PBEsol predicts that BaSr2Ca3Mg6 intermetallic [C2/m] has a calculated energy band gap of 0.0 eV.